First-principles data

Mg at the coincidence interface of Mo(110) with TiN(001), one solute atom per 0.84 nm², matched at 12:10 surface cells, rotated by 26.2°, TiN strained by -1.9% and -4.1%
functional: r2SCAN
remark: not checked against measurements; an idealized interface, with no sites tried inside the TiN; the fracture surfaces are metastable
E_seg,FS (solute, bulk Mo substitutional site to Mo fracture surface, negative if bound): -2.01 eV

Ni in the Σ5 (001) twist grain boundary of BCC Mo, solute concentration at the boundary of 1 atom/0.99 nm²
functional: r2SCAN
remark: not checked against measurements
ΔE_seg,FS from substitutional bulk Mo, minimum-energy site on either fracture surface, negative if bound: -1.61 eV